Relaxed structures from a DFT study of the ligand transfer F* + Ga(NMe2)3 → NMe2* + GaF(NMe2)2, which hands NMe2 to a top Li atom (originally bonded to 5 F) on LiF(100)

They can include metastable forms and reference structures, such as a clean host or a free molecule. Learned potentials proposed many of the starting structures, and made any amorphous part.

A slab (C6F75GaH18Li75N3), relaxed in r2SCAN+rVV10 with the first 60 atoms held:
178
Lattice="11.5842 0 0 -5.4514 10.2214 0 0 0 27.5" pbc="T T F"
F 0 0 6
F 2.726 0.682 6
F 5.452 1.363 6
F 8.177 2.044 6
F -0.681 2.726 6
F 2.045 3.407 6
F 4.77 4.088 6
F 7.496 4.77 6
F -1.363 5.451 6
F 1.363 6.133 6
F 4.089 6.814 6
F 6.814 7.496 6
F -2.044 8.177 6
F 0.682 8.859 6
F 3.407 9.54 6
Li 7.155 0.34 6.057
Li 9.881 1.022 6.057
Li 1.022 1.703 6.057
Li 3.748 2.385 6.057
Li 6.473 3.066 6.057
Li 9.199 3.748 6.058
Li 0.341 4.429 6.057
Li 3.066 5.111 6.057
Li 5.792 5.792 6.057
Li -3.066 6.473 6.057
Li -0.341 7.155 6.058
Li 2.385 7.836 6.057
Li 5.111 8.518 6.057
Li -3.748 9.199 6.057
Li -1.022 9.881 6.058
Li 0 0 7.998
F 7.155 0.341 8.009
Li 2.725 0.681 7.998
F 9.881 1.022 8.008
Li 5.451 1.363 7.999
F 1.023 1.704 8.008
Li 8.177 2.044 7.998
F 3.748 2.385 8.009
Li -0.682 2.725 7.998
F 6.474 3.067 8.008
Li 2.044 3.407 7.998
F 9.2 3.748 8.008
Li 4.77 4.088 7.998
F 0.341 4.429 8.008
Li 7.495 4.77 7.998
F 3.067 5.111 8.009
Li -1.363 5.451 7.998
F 5.793 5.792 8.008
Li 1.363 6.133 7.998
F -3.066 6.474 8.008
Li 4.088 6.814 7.998
F -0.34 7.155 8.008
Li 6.814 7.495 7.998
F 2.385 7.837 8.009
Li -2.045 8.177 7.998
F 5.111 8.518 8.008
Li 0.681 8.858 7.998
F -3.747 9.199 8.008
Li 3.407 9.54 7.998
F -1.022 9.881 8.008
Li 7.155 0.34 9.991
F 2.72 0.673 9.996
Li 9.884 1.022 9.993
F 5.448 1.364 9.985
Li 1.022 1.701 9.995
F 8.178 2.046 9.986
Li 3.747 2.386 9.994
F -0.678 2.727 9.988
Li 6.473 3.067 9.992
F 2.047 3.408 9.991
Li 9.198 3.748 9.993
F 4.773 4.094 9.998
Li 0.345 4.43 9.991
F 7.493 4.777 9.996
Li 3.072 5.117 10.001
F -1.366 5.456 9.995
Li 5.784 5.788 9.997
F 1.365 6.133 9.992
Li -3.065 6.472 9.99
F 4.096 6.816 10.001
Li -0.338 7.156 9.993
F 6.811 7.497 9.989
Li 2.392 7.83 10.001
F -2.05 8.176 9.996
Li 5.102 8.518 9.996
F 0.681 8.856 9.991
Li -3.749 9.202 9.993
F 3.412 9.537 9.996
Li -1.022 9.881 9.993
F 6.135 10.213 9.998
Li 6.783 7.494 11.914
F 7.145 0.346 11.959
Li 2.721 0.677 11.99
F 9.881 1.03 11.963
Li 5.446 1.363 11.978
F 1.027 1.705 11.97
Li 8.177 2.046 11.973
F 3.743 2.376 11.967
Li -0.676 2.725 11.977
F 6.475 3.063 11.965
Li 2.05 3.405 11.982
F 9.208 3.752 11.964
Li 4.777 4.099 11.996
F 0.344 4.431 11.974
Li 7.478 4.778 11.998
F 3.068 5.111 11.981
Li -1.356 5.448 11.979
F 5.807 5.813 12.019
Li 1.372 6.134 11.987
F -3.092 6.493 11.995
F -0.34 7.15 11.974
F 2.386 7.834 11.98
Li -2.048 8.183 11.992
F 5.13 8.506 12.022
Li 0.683 8.859 11.982
F -3.762 9.168 12.017
Li 3.414 9.536 11.987
F -1.025 9.881 11.971
Li 6.131 10.203 12.011
Li 4.122 6.82 12.053
F 0.017 0.022 13.947
Li 7.146 0.35 13.904
Li 9.88 1.045 13.902
Li 1.018 1.714 13.919
Li 3.746 2.373 13.916
Li 6.482 3.048 13.907
Li 9.202 3.739 13.912
F 4.754 4.029 13.95
Li 0.345 4.429 13.927
F 7.528 4.76 13.937
Li 3.06 5.098 13.921
Li -3.023 6.44 13.908
Li -0.33 7.162 13.923
Li 2.373 7.842 13.926
F -2.036 8.179 13.948
F 3.362 9.586 13.932
Li -1.011 9.878 13.927
F 2.737 0.69 13.991
F 5.459 1.352 13.978
F 8.178 2.053 13.977
F -0.684 2.732 13.979
F 2.038 3.406 13.986
F -1.357 5.453 13.99
F 1.363 6.132 13.995
F 4.078 6.809 14.012
F 0.678 8.856 13.986
Li -3.701 9.25 14.006
Li 5.757 5.638 14.188
Li 4.991 8.633 14.153
F 6.873 7.502 14.447
H -2.332 6.861 16.02
H 10.121 0.601 16.263
N 5.86 5.603 16.345
H 3.753 5.667 16.344
H 3.251 7.511 16.336
N 4.967 8.737 16.35
Ga 6.323 7.437 16.404
H 2.935 9.244 16.43
H 0.218 0.097 16.531
H 7.886 5.024 16.508
H 6.728 3.694 16.563
H 4.454 4.074 16.615
C 4.57 5.142 16.838
C 3.605 8.444 16.771
C 5.313 10.086 16.77
C 6.904 4.733 16.879
C -2.402 7.366 16.983
H -1.568 8.083 17.02
N -3.666 8.046 17.144
H 10.613 0.025 17.85
H -2.214 6.614 17.769
H 4.441 5.262 17.926
H 3.493 8.373 17.864
H 6.942 4.729 17.98
C -3.722 8.687 18.444
H -2.966 9.482 18.52
H -4.697 9.143 18.619
H -3.531 7.984 19.272
